formula & system & method & remark & result \\
\hline
F-covered Ge(110) with one adatom bound to each topmost Ge & etch step (*Ge)(*GeF)GeF2 + HF(g) → (*GeF)GeF3 + *GeH (HF breaking the Ge-Ge back bond; once the site has reacted with 1 F2), 1.36 nm² cell & r²SCAN+rVV10 & its k-points omit Γ, so the gap may be too wide & highest occupied orbital energy of the initial slab on the absolute vacuum scale -7.65 eV; lowest unoccupied orbital energy of the initial slab on the absolute vacuum scale -5.65 eV \\
(101) surface of α-cristobalite SiO2 with 4.9 Q³ silanols per nm² & reaction O-WF5* + MeNH2 → O-WF4(NHMe)* + HF (co-reactant's ligand exchange; following O-H* + WF6 → O-WF5* + HF; the grafted W is bonded to one O of the surface), 1.63 nm² cell & r²SCAN+rVV10 & - & top of the slab's occupied states referenced to vacuum before the step -8.51 eV; position of the initial slab's lowest empty electronic state relative to E_vac -5.16 eV; slab HOMO energy vs. vacuum after reaction (any gas-phase product removed) -7.74 eV; slab LUMO energy relative to vacuum after the reaction step (any gaseous product removed) -4.53 eV \\
H-terminated Si(100)-(2×1) (one H per dimer atom) & etch step (*Si)2(*SiH)SiH + F2(g) → (*Si)(*SiH)SiHF + *SiF (F2 breaking the Si-Si back bond; biaxially strained by -2%), 1.14 nm² cell & r²SCAN+rVV10 & its k-points omit Γ, so the gap may be too wide & highest occupied orbital energy of the initial slab on the absolute vacuum scale -5.05 eV; lowest unoccupied orbital energy of the initial slab on the absolute vacuum scale -3.39 eV; slab HOMO energy vs. vacuum after reaction, with any gas-phase product removed -5.36 eV; lowest unoccupied energy level of the slab relative to vacuum after the reaction step and removal of any gaseous product -3.69 eV \\
Cl-covered Si0.5Ge0.5(100) surface (2×1, 1 Cl on each dimer atom) & etch step (*Si)2SiCl2 → the surface without it + SiCl2(g) (SiCl2 leaving; once the site has reacted with 1 HCl), at the Si that starts bonded to Cl at 2.06, Cl at 2.07, Si at 2.36 and Si at 2.38 Å, whose 2.36 Å bond breaks, whose 2.38 Å bond breaks, 1.22 nm² cell & r²SCAN+rVV10 & includes the strain of a crowded layer; its k-points omit Γ, so the gap may be too wide; one random arrangement of the alloy & highest occupied orbital energy of the initial slab on the absolute vacuum scale -6.30 eV; lowest unoccupied orbital energy of the initial slab on the absolute vacuum scale -4.77 eV \\